Compound & Space group & System & Theory & Remark & Semilocal electron affinity [eV] & Semilocal ionisation energy [eV] & measured \\
\hline
AgIn2AsTe2 & No. 119 & (001) face & r2SCAN+rVV10 & - & 4.73 & 4.85 & - \\
Ca2GeO4 & No. 74 & (001) face & r2SCAN+rVV10 & about 1.3 eV less on a face of like energy & 2.46 & 6.26 & - \\
Cu2In2TeS3 & No. 5 & (110) face & r2SCAN meta-GGA & from the mean of two faces 0.5 eV apart & 4.70 & 5.09 & - \\
zircon-type YVO4 & - & (100) face & r2SCAN meta-GGA & - & 4.60 & 7.94 & - \\
CaPbAl4O8 & No. 44 & (100) face & r2SCAN+rVV10 & - & 2.60 & 7.06 & - \\
antiperovskite Ca3BiN & No. 221 & (110) face & r2SCAN+rVV10 & about 1.0 eV more on a face of like energy & 1.19 & 1.88 & - \\
BaLa2O4 & No. 227 & (100) face & r2SCAN+rVV10 & from the mean of two faces 0.5 eV apart & 0.26 & 4.13 & - \\
inverse spinel NiGa2O4 & No. 74 & (001) face & r2SCAN+U+rVV10 & about 2.3 eV less on a face of like energy & 6.24 & 8.28 & - \\
Ag2HgSiTeS3 & No. 8 & (221) face & r2SCAN+rVV10 & a learned potential puts a cut that couldn't be used 0.09 J/m² lower & 4.92 & 5.55 & - \\
luzonite-type InGa3N4 & - & (110) face & r2SCAN meta-GGA & from the mean of two faces 0.6 eV apart & 4.41 & 5.79 & - \\
K2Mg(CO3)2 & No. 166 & (0001) face & r2SCAN+rVV10 & - & -1.11 & 3.76 & - \\
Li3SbS4 & No. 31 & (010) face & r2SCAN+rVV10 & - & 3.89 & 6.51 & - \\
2H beta-GaSe & - & (0001) face & r2SCAN+rVV10 & - & 3.85 & 5.13 & GaSe (phase not stated): electron affinity 3.35 eV, ionisation energy 5.4 eV \\
CdAsP & I212121 & (010) surface & r2SCAN+rVV10 & about 1.2 eV less on a face of like energy & 4.78 & 5.60 & - \\
Sc2Cl3 & No. 12 & (001) face & r2SCAN+rVV10 & about 0.9 eV less on a face of like energy & 4.10 & 4.82 & - \\
Cu2AlBS4 & No. 82 & (101) face & r2SCAN meta-GGA & from the mean of two faces 0.3 eV apart & 3.43 & 5.58 & - \\
SrZrO3 & No. 160 & (11-20) face & r2SCAN+rVV10 & the crystal distorts in a learned potential & 2.25 & 6.25 & - \\
ScAlN2 & No. 33 & (100) face & r2SCAN meta-GGA & - & 1.32 & 4.74 & - \\
BaSb2O6 & No. 162 & (0001) face & r2SCAN meta-GGA & about 2.8 eV more on a face of like energy & 1.05 & 4.90 & - \\
orthorhombic LaScO3 & - & (100) face & r2SCAN meta-GGA & - & 1.68 & 6.20 & - \\
Hf2GeSiO8 & No. 82 & (001) face & r2SCAN meta-GGA & - & 2.81 & 8.04 & - \\
InSbSe3 & No. 62 & (001) face & r2SCAN+rVV10 & - & 4.58 & 5.72 & - \\
Sn6SiO8 & No. 186 & (10-10) face & r2SCAN meta-GGA & the crystal distorts in a learned potential & 3.36 & 5.45 & - \\
Ca3MgTe4 & Cmmm & (201) surface & r2SCAN+rVV10 & about 0.4 eV more on a face of like energy & 2.72 & 4.74 & - \\